DFT results

We ran HSE12s on the neutral B interstitial in rhombohedral BiCr4Se8 [No. 166] (supercell of 26 atoms) and found that its net spin moment of the cell is 24.34 μB and its largest spin moment on one atom is 3.561 μB. When Fe at the Co position (site 2 of 2) in tetragonal Al2Co2IrPtTi2 [No. 115] (25% Fe-doped) is calculated with rev-vdW-DF2, the density of states within about 0.4 eV of the Fermi level is 0.595 states/eV per atom, the spin polarisation near the Fermi level is 24.55 %, the net spin moment of the cell is 4.295 μB and the largest spin moment on one atom is 1.021 μB.